Calculated properties

polar orthorhombic (Pca21) HfO2 with Sn on 6.25% of the cation sites ((001) film at 0% biaxial strain, one quasi-random Hf30Sn2O64 cell) was studied in DFT (r2SCAN) (remark: not checked against measurements), where its mean strain-clamped static permittivity, electronic plus ionic equals 21.7, its low-frequency dielectric constant along the growth direction at constant strain equals 22.9, its average high-frequency dielectric constant ε∞ equals 4.70, its ε11^S (static, a = long axis) equals 18.8, its ε22^S (static) equals 23.5 and its static dielectric tensor component ε33 at fixed strain, with 3 along the polar axis c equals 22.9. BaTiO3 in the perovskite structure with 1 Sr and 1 Hf substituting for Ba and Ti, respectively, per 8 f.u. (monodomain at 0 K and constant strain, one unstressed quasi-random configuration, SG R3m, pseudocubic lattice parameters a ≤ b ≤ c) was studied in DFT (PBEsol) (remark: the same calculation in r2SCAN+rVV10 missed its lab check; the cell is polar, so this may be a frozen ferroelectric's response), where its mean zero-frequency dielectric permittivity ε(0) equals 48.2, its total (electronic + ionic) dielectric constant along a equals 48.2, its static permittivity εb equals 48.2 and its c-axis static dielectric constant equals 48.2.